DFT results

Within optB88-vdW//r²SCAN+rVV10, the reaction O-H* + Ru(cymene)(chd) → O-Ru(chd)(cymene·H)* (Ru(cymene)(chd) = (1,3-cyclohexadiene)(p-cymene)ruthenium) on a-SiO2 (4.1 OH/nm²) (1.45 nm² cell) (remark: r2SCAN+rVV10 missed its lab check on barriers; a lower path may exist; one patch of a glass that a learned potential made; the reference surface relaxed to a lower form; the slab has a lower form) is found to have an E_TS − E(separated reactants) of -0.07 eV.